Simulation summary

InSbS (Cm) by r2SCAN+D3(BJ) → E_f -0.45 eV atom⁻¹
LiAgUF8 (I-4m2) by GGA-PBEsol → E_f -2.72 eV atom⁻¹
Cs2PoCl2Br4 (I4/mmm) by HSE → E_f -1.35 eV atom⁻¹
MgSc4Al5 (P4/mmm) by PET-OMAD-S (machine-learned potential) → E_f -0.36 eV atom⁻¹